First-principles data

Q: What does r2SCAN ΔSCF on r2SCAN+rVV10 geometries give for a surface Hf atom (bonded to 7 O; 1.5 Å below the adsorbate-free surface's top heavy atom) beside intact adsorbed Ti(OMe)4 on hydroxyl-covered monoclinic HfO2(-111) with OH densities of 2.3 nm⁻² (terminal) and 2.3 nm⁻² (bridging) (adsorbed at a surface density of 0.76 × 10¹⁴ per cm²) (remark: its lab check passed, but had no case like this; a bond of the surface opens; less sure for a transition metal in a compound)?
A: The hafnium 4f7/2 core-electron binding energy shift (ΔCEBE) from the same level in the substrate is -0.14 eV, the Hf 4f7/2 initial-state shift vs. the substrate line is -0.33 eV and the relaxation contribution to the Hf 4f7/2 chemical shift with respect to the substrate peak is 0.19 eV.